Simulation summary

Q: What does r²SCAN+rVV10 give for Pnma SrZrO3(010) on I41/amd Mo2N(001) (remark: it rests on a soft mode; this method missed its lab check)?
A: The out-of-plane static dielectric constant of the film is 34.5.